Calculations on an O atom (bonded to 3 In and 1 Zn at 1.94 to 2.61 Å) in low-density amorphous structure of InGaZnO4 at 5.53 grams per cubic centimetre (defect-free, quenched sample 3) with r2SCAN (remark: such values missed their lab check; a learned potential made the glass) yield a ¹⁷O NMR quadrupolar coupling parameter C_Q of 5.28 MHz and a η (EFG) of 0.36.